## AlN(0001) surface with three F atoms per four surface Al atoms, surface Al atom (bonded to 3 N and F; 1.8 Å below the adsorbate-free surface's top heavy atom) beside intact adsorbed pyridine, adsorbate coverage of 1.00 per nm²
HSE06 ΔSCF on r²SCAN+rVV10 geometries results
remark: its lab check passed, but had no case like this; the slab has an unscreened polarization field; the slab's own field lowers the top's lines by roughly 0.55 eV against the substrate's; a bond of the surface opens
EB(Al 2p3/2) − EB(substrate Al 2p3/2): 0.80 eV

## hydroxylated α-Al2O3(0001), with 15.3 bridging OH per nm², Al atom (in C2H6Al; bonded to 2 C, and to 2 O of the surface) of the adsorbed product of the step O-H* + AlMe3 → O-AlMe2* + CH4, coverage 0.73 per nm²
HSE06 ΔSCF on r²SCAN+rVV10 geometries results
remark: not checked against measurements; the product may have lower forms
aluminum 2p3/2 core-electron binding energy shift (ΔCEBE) from Al bonded to 3 C in an isolated Al(CH₃)₃ molecule: -2.10 eV